First-principles data

| formula | space group | case | theory | remark | result |
|---|---|---|---|---|---|
| Cu4Ru | No. 166 | - | DFT-r2SCAN | - | DOS within ~0.2 eV of E_F 0.653 states/eV per atom |
| Al2Cu2Ag | No. 8 | - | DFT-PBEsol | - | DOS within ~0.2 eV of E_F 0.188 states/eV per atom; direction-averaged ω_p 6.359 eV; direction-averaged resistivity scaling figure of merit (ρ_0λ) 13.71 10⁻¹⁶ Ω m² |
| BaAuSn | P63/mmc | - | PBEsol+D3(BJ) | - | DOS within ~0.2 eV of E_F 1.031 states/eV per atom |
| NbMoCN | R3m | at 2.5 GPa | DFT-HSE06 | - | DOS within ~0.2 eV of E_F 0.279 states/eV per atom; average band velocity magnitude at E_F 6.797 10⁵ m/s |
| Ag2Pd4La | No. 139 | - | HSEsol+SOC | - | DOS within ~0.2 eV of E_F 0.332 states/eV per atom |
| Y2MoAl3 | R-3m | on the lattice of Sc2MoAl3 | DFT-r2SCAN | - | DOS within ~0.2 eV of E_F 0.658 states/eV per atom; direction-averaged ω_p 3.546 eV; Drude ħω_p (ab-plane component) 3.491 eV; c-axis Drude plasma frequency 3.653 eV; direction-averaged resistivity scaling figure of merit (ρ_0λ) 16.10 10⁻¹⁶ Ω m²; basal-plane resistivity scaling figure of merit (ρ_0λ) 16.92 10⁻¹⁶ Ω m² |
| Ga2Cu2S5 | No. 164 | same cell size and shape as Mn2Ga2S5 | rVV10 | doubtful | DOS within ~0.2 eV of E_F 0.496 states/eV per atom |
| GaY2Te | No. 166 | - | optB88-vdW | - | DOS within ~0.2 eV of E_F 0.460 states/eV per atom; average band velocity magnitude at E_F 4.756 10⁵ m/s |
| Ru4W3Ta2 | No. 164 | - | DFT-r2SCAN | doubtful | DOS within ~0.2 eV of E_F 1.031 states/eV per atom |
| W2AlC | P63/mmc | -2.25% biaxial strain in the (10-10) plane | r²SCAN+D3(BJ) | - | DOS within ~0.2 eV of E_F 0.588 states/eV per atom; ΔE vs. the undeformed cell 15.27 meV atom⁻¹; average in-plane normal stress (+ tensile, − compressive) -8.592 GPa |
| TiTaGaC | P-3m1 | +1.5% biaxial strain in the (0001) plane | GAM | - | DOS within ~0.2 eV of E_F 0.289 states/eV per atom; ΔE vs. the undeformed cell 6.516 meV atom⁻¹; average in-plane normal stress (+ tensile, − compressive) 5.274 GPa |
| CuPdLa2Ge2 | No. 187 | same cell size and shape as La2NiCuGe2 | LAK | - | DOS within ~0.2 eV of E_F 0.338 states/eV per atom |
| Au2Ti | No. 129 | - | LDA (VWN) | - | DOS within ~0.2 eV of E_F 0.463 states/eV per atom |
| Al4AgNiIr2 | No. 65 | - | HISS | - | DOS within ~0.2 eV of E_F 0.151 states/eV per atom |
| Cu3BaO4 | No. 65 | - | DFT-PBEsol | - | DOS within ~0.2 eV of E_F 0.332 states/eV per atom; spin polarization ratio near the Fermi energy 2.13 %; largest atomic spin magnetic moment 0.205 μB |
| SnNiNb | No. 216 | - | DFT (LDA) | - | DOS within ~0.2 eV of E_F 1.225 states/eV per atom; average band velocity magnitude at E_F 2.316 10⁵ m/s; G_H 73.19 GPa; Young's modulus (Voigt–Reuss–Hill average) 191.9 GPa; C11 279.9 GPa; C12 114.1 GPa |
| Ag5Pd | No. 65 | +2.4% biaxial strain in (100), no Poisson relaxation | DFT-PBEsol | - | DOS within ~0.2 eV of E_F 0.279 states/eV per atom; ΔE vs. the undeformed cell 14.81 meV atom⁻¹; average in-plane normal stress (+ tensile, − compressive) 5.701 GPa |
| ZrNbVN3 | Cm | on the lattice of TaNbVN3 | DFT (LDA) | - | DOS within ~0.2 eV of E_F 0.487 states/eV per atom |
| ordered Ge0.5Si3.5C | No. 160 | - | PBEsol+D3(BJ) | - | DOS within ~0.2 eV of E_F 0.090 states/eV per atom |
| AgPdZrMg | No. 216 | - | DFT-HSE06 | - | DOS within ~0.2 eV of E_F 0.620 states/eV per atom; average band velocity magnitude at E_F 5.226 10⁵ m/s |
| HfGe2 | Cmcm | - | DFT-r2SCAN | - | DOS within ~0.2 eV of E_F 0.264 states/eV per atom |
| L11 PtCu | R-3m | at 9 GPa | N12-SX | - | DOS within ~0.2 eV of E_F 0.255 states/eV per atom; average band velocity magnitude at E_F 11.74 10⁵ m/s |
| Au2HfMg | No. 225 | - | SCAN+rVV10 | - | DOS within ~0.2 eV of E_F 0.449 states/eV per atom; average band velocity magnitude at E_F 7.396 10⁵ m/s |
| CdNi2Ca | No. 166 | same cell size and shape as BaNi2Cd | TM | - | DOS within ~0.2 eV of E_F 0.686 states/eV per atom; average band velocity magnitude at E_F 4.106 10⁵ m/s |
| Al7Ru | No. 10 | - | WC | - | DOS within ~0.2 eV of E_F 0.387 states/eV per atom |
| WOBr3 | No. 12 | +2% uniaxial strain parallel to [100] | DFT-r2SCAN | - | DOS within ~0.2 eV of E_F 0.894 states/eV per atom |
| ordered PdGe0.5Si0.5 | No. 26 | same cell size and shape as Ni2GeSi | DFT-PBEsol | - | DOS within ~0.2 eV of E_F 0.182 states/eV per atom |
| ordered Sn0.125Ge0.625Si0.25 | No. 35 | - | rVV10 | - | DOS within ~0.2 eV of E_F 0.048 states/eV per atom |
| AlPd2Nb | No. 123 | - | DFT (LDA) | - | DOS within ~0.2 eV of E_F 0.577 states/eV per atom; average band velocity magnitude at E_F 4.788 10⁵ m/s; G_H 84.71 GPa; Young's modulus (Voigt–Reuss–Hill average) 223.9 GPa; C11 315.1 GPa; C12 127.5 GPa |
| Ge2N2O | I4/mmm | - | DFT-r2SCAN | - | DOS within ~0.2 eV of E_F 0.090 states/eV per atom |
| V2GaC | R3m | on the lattice of Ta2GaC | DFT-r2SCAN | - | DOS within ~0.2 eV of E_F 0.691 states/eV per atom; average band velocity magnitude at E_F 2.564 10⁵ m/s; direction-averaged ω_p 3.347 eV; Drude ħω_p (ab-plane component) 3.804 eV; c-axis Drude plasma frequency 2.160 eV; direction-averaged resistivity scaling figure of merit (ρ_0λ) 14.95 10⁻¹⁶ Ω m² |
| ZnLi2AsS4 | No. 121 | - | DFT-r2SCAN | doubtful: the average over energy may be far from the value at the Fermi level itself, and can even change the other way | DOS within ~0.2 eV of E_F 0.375 states/eV per atom |